[PBE] rhombohedral AgLiO₆Ta₂ [#155]: average electron effective mass = 0.62 m₀
[r2SCAN] BiSeBr [Pnma]: average electron effective mass = 0.35 m₀
[vdW-DF2] rhombohedral BN, two-dimensional (2D) nanosheet, number of layers: 1: average electron effective mass = 1.02 m₀
[r2SCAN] monoclinic C₄CaMgO₁₂Sr₂ [#6]: average electron effective mass = 1.83 m₀
[rev-vdW-DF2] CdSnI3Br [Cm], sheet, 1 layer: average electron effective mass = 0.43 m₀
[optB88-vdW] monoclinic ordered Hf₀.₇₅Zr₀.₂₅NCl [#8], two-dimensional (2D) nanosheet, 2-layer-thick film: average electron effective mass = 0.62 m₀
[vdW-DF-C09] monoclinic ordered Hf₀.₆Zr₀.₄S₂ [#12] (remark: doubtful): average electron effective mass = 0.57 m₀
[rev-vdW-DF2] monoclinic ordered SnPI₀.₅Br₀.₅ [#8]: average electron effective mass = 0.36 m₀
[GLLB-SC] rhombohedral PS₃Sn [#148] (remark: doubtful: differences from other cells or methods may come from unequal k-meshes, smearings or other settings): average electron effective mass = 0.98 m₀
[revPBE] hexagonal ordered Sn₁.₅Ge₁.₅N₄ [#174]: average electron effective mass = 0.17 m₀
[vdW-DF2] monoclinic LuO₈Ta₂Y [#3]: average electron effective mass = 2.13 m₀
[r²SCAN+D3(BJ)] 2H-S₂Sn: average electron effective mass = 0.39 m₀
[PBEsol] tetragonal Al₂As₂InP [#119]: average electron effective mass = 0.11 m₀
[rSCAN] tetragonal S₂Si [#137], two-dimensional (2D) nanosheet, number of layers: 1: average electron effective mass = 0.28 m₀
[r²SCAN+rVV10] rhombohedral BiGeSbTe₄ [#160] (remark: doubtful: the gap is so narrow that the bands may be inverted): average electron effective mass = 0.17 m₀
[r2SCAN] orthorhombic FK₂O₃P [#62]: average electron effective mass = 0.53 m₀
[revPBE+D3(BJ)] rhombohedral ordered GaTe₀.₅Se₀.₅ [#160], two-dimensional (2D) nanosheet, 3-layer-thick film: average electron effective mass = 0.15 m₀
[PBE+D3(BJ)] monoclinic HfSSe [#12], two-dimensional (2D) nanosheet, 3-layer-thick film (remark: doubtful): average electron effective mass = 0.33 m₀
[r²SCAN+D3(BJ)] Zn2ScGa3O8 [R-3m]: average electron effective mass = 0.29 m₀
[PBE+D3(BJ)] tetragonal ordered Sn₀.₅Ge₀.₅S₂ [#88]: average electron effective mass = 0.20 m₀
[rev-vdW-DF2] trigonal AsB [#156], two-dimensional (2D) nanosheet, 4-layer-thick film: average electron effective mass = 0.29 m₀
[vdW-DF-C09] orthorhombic GeS [#62], two-dimensional (2D) nanosheet, 3-layer-thick film: average electron effective mass = 2.13 m₀
[LDA] hexagonal AgCs₃O [#194]: average electron effective mass = 0.57 m₀
[r2SCAN] monoclinic Al₄GeO₈ [#12]: average electron effective mass = 0.43 m₀